We ran optB86b-vdW on a two-dimensional (2D) nanosheet of GeP [R-3m, No. 166] (2L) and found that its electron affinity χ is 4.81 eV.
We ran HISS on SrMg<sub>2</sub>CrN<sub>4</sub>(110) surface [Pmn2<sub>1</sub>, No. 31] (thickness t = 8.8 Å) and found that its electron affinity χ is 0.89 eV.